Simulation summary

Crystal & Space group & System & Theory & Remark & Result \\
\hline
dinickel silicide & Pnma & Fe solute, rich limits from the elemental reference phases or the onset of spontaneous vacancy formation, neglecting secondary compound phases & PBEsol on r2SCAN geometries & the same calculation in r2SCAN missed its lab check & Q (V_Ni mechanism, equilibrium, Ni-rich, from the most stable site) 2.91 eV; Si-rich equilibrium activation enthalpy of diffusion via V_Ni, with its most stable site as the zero of energy 1.65 eV \\
clean GaAs(110) surface & - & reaction PH2C(CH3)3(g) → PHC(CH3)3* + H* (dissociative adsorption; PHC(CH3)3 goes to the Ga atom and H to the As atom) at two bonded surface atoms (bare Ga and bare As), lateral cell area of 1.35 nm² & ωB97M-V//r2SCAN+rVV10 & not checked against measurements & pre-reaction adsorption energy, negative when bound -1.21 eV; reaction energy from separated reactants to product -0.65 eV \\
MgAl2O4 spinel & Fd-3m & Sc on Mg's site & DD-RSH-CAM & this method missed its lab check on levels & ZPL (h⁺ capture at q = 0) 8.19 eV; relaxation energy E$_{rel}$ (hole capture, initial charge 0) 1.38 eV; avg. phonon energy (h⁺ capture at q = 0) 89 meV; lower bound on the Huang–Rhys factor S for hole capture in charge state 0 15.5; classical activation barrier to radiationless hole capture at a centre of charge 0 8.43 eV; peak photon energy emitted if hole capture by the 0 charge state is radiative 6.82 eV \\
O vacancy with one H inside, in amorphous InLaO (cation ratio In:La = 5:1) & - & E$_{F}$ at the CBM, chemical potentials referenced to ½O$_{2}$ and ½H$_{2}$ & r²SCAN & a learned potential made the glass; not checked against measurements; some of its traps are shallow in r2SCAN, and may ionise in a larger cell & site-to-site variation (standard deviation) of ΔH$_{f}$ for the defect with charge -1 0.60 eV \\
gallium nitride & - & $\mathrm{V_{Ga}}$–$\mathrm{In_{Ga}}$, net spin moment: 1 μB for charge -2, 0 μB for charge -3 & HSE06 & - & ΔQ (-2/-3) 1.70 amu^½ Å; peak atomic displacement for the -2/-3 charge-state pair 0.09 Å \\
hexafluoroacetylacetone (enol) adsorbed on hydroxylated monoclinic HfO2(001), with 7.6 bridging OH per nm² & - & coverage 0.95 per nm², reacted: split into C5HO2F6 (on Hf) and H (on O), 1 O-H bond opened & rev-vdW-DF2//r2SCAN+rVV10 & not checked against measurements; other products may be lower & reaction energy for chemisorption from the gas, with reaction at the surface (negative = exothermic) -1.31 eV \\
WOF$_{3}$* → WOF$_{2}$* + F* on O-precovered, Si-terminated tetragonal WSi$_{2}$(112) (12.9 O/nm²) & - & lateral cell area: 1.24 nm² & optB88-vdW//rev-vdW-DF2 & the same calculation in rev-vdW-DF2 missed its lab check on clean surfaces' barriers; the surface itself rearranges; the layer rearranges into a higher form than its reference, and a lower one may exist; may include a further rebuilding of the surface; a reactant or product has no intact minimum; further bonds break past the saddle & activation energy (E$_{a}$) relative to the adsorbed reactant state 0.02 eV \\
Al8SbAs7 & F-43m & Ba on Al's site, an ordered alloy, on the 16e site with 4 As neighbours at a mean 2.48 Å & r2SCAN with HSE06 band edges & this method missed its lab check & most positive stable charge state 0.00 e; lower limit of the stable charge states -1 e \\
bare anatase TiO2(101) & - & one impact of a neutral 25 eV Ar atom, normal incidence, aimed 0.1 Å from the highest Ti atom, on a line passing 1.58 Å from O at the top and 0.10 Å from Ti 0.9 Å below the top, slab at 0 K, at the moment of greatest force on the projectile & r2SCAN molecular dynamics & one trajectory, not a mean & instantaneous force on the projectile 50.7 eV/Å; d(projectile–nearest Ti) 1.55 Å; projectile position along the inward surface normal, with the highest host atom as zero -0.56 Å; E$_{kin}$ of the projectile 4.68 eV \\
M-phase (P21/c) ZrO$_{2}$ (001) film with 6 layers of metal ions and vacuum on both sides & - & p(2×1), clean surfaces, 1 Be on Zr sites plus 1 O vacancy per 54 Å², dopants one cation layer below the surface & PBEsol on r2SCAN+rVV10 geometries & the same calculation in r2SCAN+rVV10 missed its lab check; the doped film is only metastable with the dopants in the middle & segregation energy per Be atom from the film center, negative if favored -0.674 eV per Be \\
sodium adatom on graphene & - & - & PBEsol & the same calculation in r2SCAN+rVV10 missed its lab check on barriers & adatom migration barrier for hopping in the most favorable direction 0.102 eV \\
aqueous [WO2(C2H2O3)(OH)(H2O)]⁻ & - & octahedral, singlet, ligand bound by 1 alcohol O and 1 carboxyl O; ligand, in any protonation state: glycolate & ωB97M-V/SMD//B3LYP-D4 with 12 explicit outer waters & - & total intrinsic atomic orbital (IAO) charge on the outer waters -0.22 e \\
single H atom inserted into amorphous TaC & - & single cell, lowest-energy site, Ta neighbors at 1.93, 2.00 and 2.05 Å, no ZPE & RPBE on rescaled r2SCAN geometries & not checked against measurements; a learned potential made the glass & lowest site solution energy per atom referenced to gaseous H$_{2}$ -0.19 eV \\
monoclinic zirconia & - & $\mathrm{Be_{Zr}}$, net spin moment: 1 μB for charge -1, 0 μB for charge -2 & DD-r2SCAN & it has rearranged away from the named sites; one charge is never the lowest (negative U); the host also self-traps holes; such values missed their lab check & E$_{opt}$ (vertical), hole photoionization to the valence band from charge -1 2.86 eV \\
the reaction CH3CH2I* → CH2CH2I* + H* on Ru(0001) precovered with 0.6 cymene per nm² & - & 1.59 nm² cell, cymene: p-cymene & rev-vdW-DF2 & this method missed its lab check on clean surfaces' barriers; the saddle is mainly another motion than the bond's breaking; a reactant or product has no intact minimum; further bonds break past the saddle & activation energy (E$_{a}$) relative to the adsorbed reactant state 0.19 eV \\
amorphous In-Ga-O with In:Ga = 2:1 & - & O atom (bonded to 1 In and 2 Ga at 1.83 to 2.17 Å), no defects, quench #8 & LAK on r2SCAN geometries & such values missed their lab check; a learned potential made the glass & ¹⁷O quadrupolar coupling constant C_Q 5.92 MHz \\
Si–Si bond of the Si cluster SiF$_{3}$–SiH$_{3}$ oxidized by aqueous CH3C(O)OOH in the presence of HF & - & 1 mol dm⁻³ preassociated etchant, 3 further water molecules treated explicitly, oxidation in more than one elementary step & ωB97M-V/SMD//B3LYP-D4 & this method missed its lab check; the change with temperature is unreliable & overall free-energy barrier ΔG‡ (80 °C, largest climb from the reactants or any earlier minimum) 60.8 kJ mol⁻¹; log10 of the pseudo-first-order Eyring rate constant per bond in s⁻¹ at 80 °C and 1 mol/L preassociated etchant 3.9 \\
amorphous GeSe2 & - & reaction Se-Se + HBr → Se-Br + H-Se of one molecule with one Se-Se bond, at one 2.34 Å bond picked as typical, with the attacked Se bonded to 1 Se and 1 Ge, and the leaving Se to 1 Se and 1 Ge at an angle of 102° to the bond & r2SCAN on r2SCAN+rVV10 geometries & not checked against measurements; a learned potential made the glass & energy of the pre-reaction complex relative to the gas-phase molecule and the bare glass -0.17 eV \\
amorphous In-Zn-O with In:Zn = 1:5 & - & Zn atom (bonded to 5 O; 3.67 Å from the defect) at an O vacancy (charge +2; the missing O was bonded to 1 In and 3 Zn; nearest metals Zn at 2.4 Å, Zn at 2.5 Å, Zn at 2.7 Å, Zn at 3.1 Å and In at 3.1 Å) & r²SCAN & not checked against measurements; a learned potential made the glass; includes a lasting rearrangement of the glass; without the cell's charged background, about 0.2 eV higher per unit of positive charge; with the core hole its sign may differ & initial-state ΔBE(Zn 1s) vs. the Zn mean in the defect-free film -0.18 eV; Zn 1s BE shift (initial state only, same atom, defective minus pristine) 0.19 eV \\
(0001) surface of β-Si$_{3}$N$_{4}$ with NH$_{2}$ and NH coverages of 6.0 and 6.0 nm⁻² & - & N atom (in C4H13N2Si; bonded to 2 H and Si; accepting an H bond from N) of the adsorbed product of the step N-SiH2(NHtBu)* + NH2 → N-SiH(NH2)(NHtBu)* + H (earlier: SiH2(NHtBu)2 binds at N-H and loses NHtBu as tBuNH2), areal coverage of 0.67 per square nanometer & HSE06 ΔSCF on r2SCAN+rVV10 geometries & not checked against measurements; the product may have lower forms & core-level N 1s binding-energy shift (relative to N bonded to H, C and Si in gaseous SiH2(NHtBu)2) -0.78 eV \\
SrO-terminated tetragonal SrTiO$_{3}$(001), hydroxylated with 3.3 two-Sr-bridging OH and 3.3 lattice OH per nm², with NH$_{2}$ adsorbed & - & non-dissociative adsorption, θ = 0.83 nm⁻² & rev-vdW-DF2//r2SCAN+rVV10 & not checked against measurements; the real surface's reconstruction is left out; the surface is metastable, as it has a lower form & E$_{ad}$ (negative values indicate attraction to the surface) -0.75 eV \\
α-cristobalite SiO2(101) with 4.9 single silanols per nm² & - & C atom (in a molecule with no bond to the surface; bonded to 3 H and N; one of 4 alike) of intact adsorbed W(NtBu)2(NMe2)2, coverage 0.61 per nm² & HSE06 ΔSCF on r2SCAN+rVV10 geometries & its lab check passed, but had no case like this & C 1s binding energy (referenced to the vacuum level of the adsorbate-free surface, calibrated to one measured line) 290.88 eV \\
HfF$_{4}$(100) carrying one additional HfF$_{4}$ formula unit & - & reaction Hf(Me2amd)2* + F* + H(Me2amd)(g) → Hf(Me2amd)3* + HF(g) (Me2amd = N,N'-dimethylacetamidinate) at the added Hf atom (originally bonded to 6 F), A = 1.52 nm² per surface cell & HSE06-D3(BJ)//r2SCAN+rVV10 & not checked against measurements; a state may be metastable & energy of reaction for ligand uptake 0.21 eV \\
gas-phase dissociative ionization e⁻ + NbF4(NEtMe) → NbF4 + NEtMe⁺ (rearranged) + 2 e⁻ & - & - & r2SCAN-D4//ωB97X-D3(BJ) & not checked against measurements & thermodynamic threshold energy at 0 K 8.43 eV \\